DFT results

compound; symmetry; case; theory; remark; result; lab value
Hf4Nb4C3N; Pm; non-spin-polarized; r²SCAN; -; volume 15 Å³ per atom; -
AlIr2O6 (10-10) surface; P321; -; r²SCAN; -; "r²SCAN ΔE_ads(H) -1.49 eV; *CH3 adsorption energy ΔE from r2SCAN -0.23 eV; r2SCAN adsorption energy of H relative to that of CH3 -1.25 eV"; -
TaMnAl; Cmcm; -; r²SCAN; -; ΔEf -0.3 eV/atom; -
BaSn3O4; P-62c; -; derived from HSE06, and from the study of doping limits (r2SCAN, against HSE06's band edges); -; energy span from the hole-doping limit to the electron-doping limit 1.83 eV; -
Zn2SnSe4; I-4; -; r²SCAN; -; bulk elastic modulus 40 GPa; -
SbAs3Te6; Cm; -; r2SCANh; -; computed bandgap 0.7 eV; -
CaMgSi (101) surface; Pnma; -; PBEsol; -; work function φ 3.0 eV; -
Pt3Ag2 (0001) surface; R-3m; -; RPBE; -; "H adsorption energy (RPBE) 0.27 eV; CO adsorption energy (RPBE) 0.00 eV; H adsorption energy minus CO adsorption energy (RPBE) 0.27 eV"; -
SrCuTeF; P4/nmm; -; HSE06; -; computed bandgap 2.5 eV; -
Al2Se3; R-3m; -; r2SCAN+D4; -; bulk elastic modulus 39 GPa; -
pyrochlore Tb2Ti2O7; -; -; HSE06; 4f levels left out; computed lowest direct bandgap 4.54 eV; -
NaNiAsO4; R-3; -; r²SCAN; -; "largest local moment 1.66 Bohr magnetons; net magnetization 0.00 T; min(E_non-FM) − EFM -7 meV per magnetic atom"; -
Ti3RuO8; Immm; -; r²SCAN; -; "modulus of elasticity in shear 110 GPa; modulus of elasticity in tension 286 GPa"; -
Hf2CAs (10-12) surface; P63/mmc; -; r²SCAN; -; work function φ 3.7 eV; -
Ti3AlC2; P63/mmc; -; r²SCAN; -; "density ρ 4.25 g cm⁻³; decomposition energy ΔEd (compound minus competing phases) -9 meV per atom; cohesive energy of the solid 6.36 eV/atom; electronic density of states at the Fermi level N(EF) 0.28 per eV per atom"; density 4.2 g/cm³ (312 MAX phase)
In2V2O7; Pnma; -; r2SCAN+U; -; bulk elastic modulus 212 GPa; -
Pd8Ga2Te (130) surface; Imma; -; r²SCAN; -; surface energy 1.2 J m⁻²; -
beta-Bi2Ti4O11; -; -; r²SCAN; -; "density ρ 6.29 g cm⁻³; decomposition energy ΔEd (compound minus competing phases) -2 meV per atom; cohesive energy of the solid 5.96 eV/atom"; Bi2Ti4O11 (C2/c): density 6.1 g/cm³ (single crystal, pycnometric)
Cs2ZnSnTe4; I-42m; start: r²SCAN; G0W0@r2SCAN; -; "minimum direct gap from r²SCAN-based G₀W₀ 2.52 eV; r2SCAN-based G0W0 direct–fundamental gap difference 0.50 eV"; -
LaCoPO; P4/nmm; -; r²SCAN; -; "density ρ 6.22 g cm⁻³; decomposition energy ΔEd (compound minus competing phases) -55 meV per atom; cohesive energy of the solid 5.82 eV/atom; electronic density of states at the Fermi level N(EF) 0.22 per eV per atom"; -
rocksalt BaTe (100) surface; -; -; r2SCAN+rVV10; -; "electron affinity Eea calculated with a semilocal XC functional 2.66 eV; semilocal ionization energy 4.58 eV"; BaTe (cubic, Fm-3m): electron affinity 1.43 eV (298 K), ionisation energy 4.8 eV (298 K, photoelectric threshold)
NaInO2; R-3m; -; r2SCAN+rVV10; -; bulk elastic modulus 109 GPa; -
PbMg7Sb8F40; P1; -; HSE06; -; computed bandgap 5.6 eV; -
CsHg2Br5; P21/m; -; r²SCAN; -; "modulus of elasticity in shear 4 GPa; modulus of elasticity in tension 10 GPa"; -
tetragonal YC2; I4/mmm; -; r²SCAN; -; "density ρ 4.49 g cm⁻³; decomposition energy ΔEd (compound minus competing phases) 53 meV per atom; cohesive energy of the solid 6.81 eV/atom; electronic density of states at the Fermi level N(EF) 0.25 per eV per atom"; density 4.58 g/cm³ (X-ray density), cohesive energy 6.81 eV per atom (tetragonal, atomization energy from thermochemical data at 298 K)
V2Ru3Ge2 (11-20) surface; R3m; -; r²SCAN; -; work function φ 4.5 eV; -
MnTi2O4; Pnnm; -; r²SCAN; -; "modulus of elasticity in shear 56 GPa; modulus of elasticity in tension 151 GPa"; -
Cd2TeSe; I-42d; (102) surface; r2SCAN+rVV10; -; surface energy 0.4 J m⁻²; -
Li4Ir; P4/mcc; -; r2SCAN+rVV10; -; volume 17 Å³ per atom; -
SrMgFe2Ti2(PO4)6; R3; -; r2SCAN+U; -; bulk elastic modulus 114 GPa; -
CaLaPt2; Amm2; -; r²SCAN; -; "modulus of elasticity in shear 29 GPa; modulus of elasticity in tension 78 GPa"; -
spinel Y2CdS4; Fd-3m; start: r²SCAN; G0W0@r2SCAN; -; "minimum direct gap from r²SCAN-based G₀W₀ 2.70 eV; r2SCAN-based G0W0 direct–fundamental gap difference 0.00 eV"; -